{"formula": "diamond cubic silicon", "case": "(C(Si)–N(Si)) defect complex, charge 0, spin 1/2, about C3v symmetry, nucleus: Si with 4 Si at 2.35 to 2.36 Å, 6.14 Å from the atom with the most spin, mean of 3 alike", "xc": "r²SCAN on HSE06 geometries", "remark": "sensitive to the k-mesh; the isotropic part lacks core polarization", "isotropic ²⁹Si hyperfine coupling a [MHz]": -5.12, "axial ²⁹Si hyperfine coupling b (A∥ = a + 2b) [MHz]": -1.34}